DFT results

CuNb2CS2 in P3m1, (10-13) surface
functional: PBEsol
γ_surf: 1.09 J m⁻²

monoclinic Zn2Sn2Sb3P(20-1) surface in C2
functional: r2SCAN
γ_surf: 0.59 J m⁻²

orthorhombic CeMg2Rh(130) surface in Cmcm
functional: r2SCAN
γ_surf: 1.21 J m⁻²

tetragonal SrTa2Nb2O6(100) surface in P4/mmm
functional: r2SCAN
γ_surf: 1.51 J m⁻²